* Os₄Cd₃Si₃ (space group C2/m), (1 0 0) face, 14.0 Å thick: r2SCAN N(E) within ~0.2 eV of EF 0.674 states/eV per atom
* Mg₄ZnO₅ (space group C2/m), (1 0 0) face, 4.3 Å thick: r2SCAN IP 4.46 eV
* CuPt-ordered Ga₂PAs, V(P)⁰, 28-atom supercell, referenced to the pure elements: PBEsol formation energy E_f 3.44 eV
* NbSi₅C₆ (space group P3m1), B(C) (site 3 of 6), 4.17% B doping: PBEsol N(E) within ~0.4 eV of EF 0.169 states/eV per atom
* Mg₂HgZn₂Te₅ (space group R3m): PET-OMat-S (machine-learned potential) elastic stiffness constant C44 13.04 GPa
* B₂AsSb (space group R3m), V(As)⁰, calculated in a cell of 28 atoms: revPBE total spin moment per cell 1 μB, maximum spin magnetic moment on a single atom 0.070 μB
* GeCrTe₃, Sc(Cr) in a sheet, 1 of 6 replaced: PBEsol theoretical widest gap in the density of states around EF 0.403 eV, theoretical energy gap between occupied and unoccupied states 0.403 eV
* CoCuSi₂ (space group Pmc2₁), (0 1 0) face, 17.3 Å thick: LDA (remark: doubtful: it includes the strain energy of another functional's geometry) surface energy σ 2.17 J m-2
* Al3InN4 (space group Pm-3m), neutral In vacancy, 32-atom cell, from the pure elements: revTPSS (remark: doubtful: it includes the strain energy of another functional's geometry) formation energy E_f 1.62 eV
* alpha-SnO: PBE+D3(BJ) unit cell dimension a 3.834 Å, unit cell dimension c 4.731 Å, ρ 6.433 g/cm³, mean nearest-neighbor separation 2.241 Å, mean interlayer spacing ⟨d⟩ 4.731 Å; vs experiment: a = 3.796 Å (litharge type (B10)), density 6.45 g/cm³ (given as specific gravity)
* Nb₂S₃Te (space group Pmn2₁), ultrathin sheet, 3 layers thick: PBE+D3(BJ) (remark: doubtful) work function φ 5.73 eV
* ThPb, (11-20) film, about 9 Å thick: r2SCAN N(E) within ~0.2 eV of EF 0.745 states/eV per atom
* Ga₃Al₂InSb₆ (space group Cm): r2SCAN (remark: doubtful: the cells may differ in a second way, such as a distortion that only some of them made, so their differences needn't come from the stated change) average distance from Al to its 5 nearest neighbors 2.820 Å
* AgCuI₂ (space group P2₁/m), ultrathin sheet, 2 layers thick: PET-OMat-S+D3(BJ) (machine-learned potential) cleaving energy 0.38 J m-2
* TiAs (space group P63/mmc), (11-20) surface, 7.2 Å film: PBE work function φ 4.37 eV
* anti-CdI2-type Ti₂O, (11-20) face, 8.9 Å thick: PBE+U N(E) within ~0.2 eV of EF 0.707 states/eV per atom